WC run on In₄SiGeS₂Te₄ [Amm2] (remark: doubtful: it includes the strain energy of another functional's geometry) finished: In₂GeSTe₂–In₂SiSTe₂ mixing energy (I4mm endmembers as reference) = -0.806 meV atom⁻¹